First-principles data

amorphous In-Ga-Zn-O (In:Ga:Zn = 4:2:3), In atom (bonded to 5 O; to 6 O without the defect; 2.38 Å from the defect) at an O vacancy holding two H (charge +2; as one H on metal and a hydroxyl; the missing O was bonded to 2 In and 2 Ga; nearest metals Ga at 1.8 Å, Ga at 2.2 Å, In at 2.4 Å, In at 2.5 Å and Zn at 3.5 Å)
functional: r²SCAN
remark: not checked against measurements; a learned potential made the glass; without the cell's charged background, about 0.2 eV higher per unit of positive charge; with the core hole its sign may differ
initial-state In 1s core-level binding energy shift relative to the In average in the defect-free film: 0.43 eV
initial-state In 1s core-level shift (CLS) from the same atom's binding energy in the pristine structure: 0.58 eV

Ta in No. 229, free-standing [100] nanowire (d = 0.46 nm), 3 atoms/cell, 300 K, I ∥ wire axis
functional: RPBE on rescaled r2SCAN geometries
remark: not checked against measurements; functionals differ widely on its moments
ballistic conductance: 2.45 G₀
conductance per unit cross-section in the ballistic limit: 1.14 ×10¹⁵ S/m²
ballistic conductance per unit area normalised by its bulk value: 0.652
σ/σ_bulk (same constant τ): 0.455

bare (100) face of TiN, reaction [C5H7O2]* + Zr(NMe2)4 → NMe2* + [C5H7O2]Zr(NMe2)3* (Zr(NMe2)4 = tetrakis(dimethylamido)zirconium) at a full inhibitor layer of acetylacetone (enol) (bound by Hacac → C5H7O2* + ½ H2; 3.4 per nm²), less one molecule per cell,, cell footprint 1.78 nm²
functional: optB88-vdW//r2SCAN+rVV10
remark: not checked against measurements; other bonds change too
ΔE, separated reactants → adsorbed products: -0.39 eV

vapor-phase conversion of MoF6 to Mo(N(CH3)2)F5 by protonolysis with HN(CH3)2 (byproduct HF)
functional: transition-state theory with Eckart tunneling on r2SCAN-D4//ωB97X-D3(BJ)
remark: the same calculation in ωB97M-V missed its lab check on rates
log10 k_HPL at 100 °C (k in cm³/molecule/s): -21.0
log10 k_HPL at 200 °C (k in cm³/molecule/s): -19.6
log10 k_HPL at 300 °C (k in cm³/molecule/s): -18.7
log10 k_HPL at 400 °C (k in cm³/molecule/s): -18.0

SiO2 on Si(001) (model 3), Si dangling bond (backed by three Si, a centre of the Pb family) with added NH2 near the interface, 0.9 Å into the Si from interface 1
functional: r²SCAN
remark: one site in one model; this method missed its lab check
N-H bond length, charge state 0: 1.011 Å
N-H stretch harmonic vibrational frequency in the 0 charge state: 3565 cm^-1
N-H stretching-mode wavenumber including anharmonicity, charge state 0: 3419 cm^-1
harmonic ν̃(N–D) for defect charge 0: 2605 cm^-1
anharmonically corrected N-D stretch wavenumber for charge state 0: 2527 cm^-1

ZrIr in Cmcm, (101) top surface, current in that plane and perpendicular to [10-1], single crystal with fully diffuse surfaces
functional: r2SCAN + a Boltzmann size-effect model
remark: not checked against measurements; its bulk resistivity comes from a calculation that missed its lab check
ρ(295 K) of a square wire, w = h = 5 nm: 158 μΩ·cm
ρ(295 K) of a square wire, w = h = 10 nm: 101 μΩ·cm
ρ(295 K) of a square wire, w = h = 20 nm: 71.0 μΩ·cm

gas-phase reaction Ti(NMe2)4 + H2S → Ti(NMe2)3(SH) + HNMe2
functional: PBE0-D3(BJ)
remark: not checked against measurements; the barrier from the reactants' complex may be much higher
single-step enthalpy of the transition state relative to separated reactants at 298 K: -10.5 kJ/mol
ΔS_act at 298 K, 1 bar (one step, reactants at infinite separation): -151 J/(mol K)

argon–rhenium neutral-atom pair in isolation, lowest state found, E(AB) − E(A) − E(B)
functional: scalar-relativistic MP2
remark: not checked against measurements; lacks spin-orbit coupling, which matters here
E_int at R = 2.8 Å: 0.379 eV
E_int at R = 3 Å: 0.204 eV
E_int at R = 3.25 Å: 0.079 eV
E_int at R = 3.5 Å: 0.016 eV

a-Si3N4 slab terminated by NH2 (4.3 nm⁻²) and NH (4.3 nm⁻²), reaction N-H* + RuCpEt(CO)2 → N-RuEt(CO)2* + CpH (RuCpEt(CO)2 = dicarbonyl(cyclopentadienyl)(ethyl)ruthenium) at a full inhibitor layer of acetic acid (bound by AcOH + NH2* → C2H3O2* + NH3; 4.3 per nm²), at a gas pressure of 10 Pa, in a 1.16 nm² simulation cell
functional: transition-state theory on r2SCAN+rVV10
remark: not checked against measurements; its edge-sharing tetrahedra may be unusually reactive; one patch of a glass that a learned potential made; the slab has a lower form; with estimated vibrations
log10 of the net rate per site in s⁻¹ at 150 °C, for this reaction in the absence of competing ones: -24.6
log10 of the net rate per site in s⁻¹ at 250 °C, for this reaction in the absence of competing ones: -20.2
log10 of the net rate per site in s⁻¹ at 350 °C, for this reaction in the absence of competing ones: -17.2

potassium–lead neutral-atom pair in isolation, lowest state found, E(AB) − E(A) − E(B)
functional: scalar-relativistic Hartree-Fock
remark: not checked against measurements; lacks spin-orbit coupling, which matters here
E_int at R = 1 Å: 194.5 eV
E_int at R = 1.1 Å: 133.1 eV
E_int at R = 1.2 Å: 92.66 eV
E_int at R = 1.3 Å: 65.27 eV
E_int at R = 1.4 Å: 46.34 eV
E_int at R = 1.5 Å: 33.13 eV

InGaZnO4 in P2/m, Al on Zn's site next to interstitial O, Ga and Zn ordered in rows, charge +1, C1 symmetry, local vibrational mode: the 4th highest of 4, mostly of atoms other than the defect's O and Al
functional: r²SCAN
remark: its lab check passed, but had no case like this; may lie within the host's longitudinal optical band
harm. freq.: 706 cm^-1

zinc blende Al0.75Sc0.25N doped with Si on 6.25% of cation sites, charge-compensated by cation vacancies on 2.08% of cation sites, zero pressure, one Al32Sc12Si3N48 SQS
functional: r²SCAN
remark: not checked against measurements
energy above the wurtzite phase: 90.5 meV per formula unit